Computed values

Calculations on the second transition state of Al-N bond breaking during aqueous etching of AlN with HF (modeled by the AlF<sub>2</sub>(H<sub>2</sub>O)-NHAl(OH)<sub>2</sub>(H<sub>2</sub>O) cluster) (3 further explicit waters, etchant at 1 mol/L, a path on which the metal first binds the new group; at this point: Al-N breaks and H transfer) with B3LYP-D4/C-PCM yield a Al-N distance (bond to the leaving group) of 3.065 Å and a magnitude of the imaginary frequency of 90 cm-1.
Calculations on the transition state of the gas-phase ligand exchange Ir(Me-amd)(CO)2 + AlH3 → IrH(CO)2 + AlH2(Me-amd) (singlet path, step 1 of 2; Me-amd: N,N'-dimethylacetamidinate) with ωB97X-D3(BJ) yield a Al-N distance (bond that the reaction forms) of 1.98 Å and a Al-N Mayer bond order (bond that the reaction forms) of 0.56.